* InGaZnO4 (amorphous), O atom (bonded to 2 In, 1 Ga and 1 Zn; 3.89 Å from the defect) at interstitial H (charge -1; as a hydroxyl; nearest metals Ga at 2.5 Å, Zn at 2.7 Å, In at 3.0 Å, In at 3.2 Å and Zn at 3.6 Å): DFT-r2SCAN (remark: such values missed their lab check; a learned potential made the glass; metals trap two of the electrons, and in HSE06 such forms are almost never as stable as charge +1; includes a lasting rearrangement of the glass) ¹⁷O QCC (C_Q) -3.15 MHz, EFG tensor asymmetry 0.54